Simulation summary

Sr2BiH (strontium bismuth hydride) [P4/nmm, No. 129] was studied in r2SCAN+rVV10 shifted to the HSE06 gap, where its computed onset above band gap equals 0.40 eV, its onset of direct absorption at 10 per μm equals 2.45 eV, its direct absorption at 589 nm equals 4.5 per μm and its efficiency of an ideal solar cell 0.5 μm thick by direct absorption equals 20.1 %.

Within r2SCAN, Mg2Rh3P [R-3m] is found to have a field gradient Vzz (Mg) of -1.05 ×10²¹ V/m², a field gradient's asymmetry (Mg) of 0.00, a quadrupole coupling size (Mg) of 5.05 MHz, a highest NQR line (Mg) of 1.52 MHz, a field gradient Vzz (Rh) of -8.14 ×10²¹ V/m² and a field gradient's asymmetry (Rh) of 0.39.